DFT results

Crystal	Symmetry	Case	Functional	Remark	Result
Zn2CrAl3O8	R-3m	Mn substituting for Cr, 1 in 4	HSE	-	calculated widest gap near the Fermi level 2.818 eV; calculated gap between filled and empty levels 2.818 eV; net spin moment of the cell 13 μB; largest spin moment on one atom 3.518 μB
CsCr5S8	C2/m	neutral Cr vacancy (V_Cr) (site 3 of 3), calculated in a cell of 28 atoms	HSE	not the ground state; doubtful	calculated widest gap near the Fermi level 0.842 eV; calculated gap between filled and empty levels 0.151 eV